DFT results

Compound; Space group; Method; K0 [GPa]
lutetium nickelate; Pnma; r2SCAN meta-GGA; 208
HfZnAl; Imma; GGA-PBEsol; 126
CdNbO₃Cl; Pnma; r²SCAN+rVV10; 66
ruthenium monophosphide; P2₁/c; r2SCAN meta-GGA; 209
YTi₂O₅; Pmn2₁; r²SCAN+U; 103
ScMoO₂; C2/c; r²SCAN+U; 141
SrZnBi₂; I4/mmm; r2SCAN meta-GGA; 37
ScOs₃B₂; P6/mmm; r2SCAN meta-GGA; 285
Ni₃Ge₂; R3̄m; r2SCAN meta-GGA; 163
jeppeite (potassium hexatitanate); -; r²SCAN+rVV10; 131
Ca6Fe7V3O24; I-43d; r²SCAN+U; 121
BeSiAsP; Cc; r2SCAN meta-GGA; 92